compound & symmetry & case & theory & remark & result \\
\hline
a-InZnO (In:Zn = 1:1) & - & O atom (bonded to 1 In and 3 Zn; 2.59 Å from the defect) at an O vacancy (charge 0; the missing O was bonded to 1 In and 3 Zn; nearest metals In at 1.5 Å, Zn at 1.7 Å, Zn at 2.4 Å, Zn at 2.4 Å and In at 3.4 Å) & HSE06 on r2SCAN geometries & such values missed their lab check; a learned potential made the glass & ¹⁷O quadrupole coupling constant (C_Q) -3.81 MHz \\
molybdenum silicide MoSi2 & I4/mmm & isolated [110] nanowire with a diameter of 0.95 nm, made, 24 atoms per unit cell, composition Mo8Si16, T = 300 K, transport along the wire axis & RPBE on rescaled r2SCAN geometries & not checked against measurements; partly reconstructed from the ideal cut; functionals differ widely on its moments; the k-mesh may miscount a channel & ballistic conductance 3.94 G₀; ballistic conductance per unit cross-sectional area 0.423 ×10¹⁵ S/m²; conductance per unit cross section relative to bulk in the ballistic limit 3.66; (σ/τ)/(σ/τ)_bulk at equal constant τ 1.54 \\
zirconium nitride ZrN & Fm-3m & interstitial Cl (Cl_i) diffusion, at rest Cl takes a site of N and pushes that atom out, under 1 bar each of HCl and H2, as if the solution stayed dilute and no compound formed & PBEsol + harmonic transition-state theory on rescaled r2SCAN geometries and vibrations & not checked against measurements; the small cell strains the interstitial, raising its energy; the small cell strains the saddle, raising its energy & log10 permeability in atoms/(m·s) at 100 °C -113.9; log10 permeability in atoms/(m·s) at 400 °C -55.6; log10 permeability in atoms/(m·s) at 800 °C -28.4 \\
breakup of surface-bound CHNH2 into an adsorbed CHNH fragment and one hydrogen adatom on the scandium/silicon-terminated (010) face of ScSi (c the shortest axis, b the longest) & - & - & rev-vdW-DF2 & - & N-H bond length in the transition state (breaking bond) 1.35 Å; magnitude of the TS imaginary frequency with the slab atoms held fixed 1145 1/cm; net Bader charge of the adsorbate at the transition state -1.09 e; E_ZPE(TS) − E_ZPE(IS) -0.25 eV \\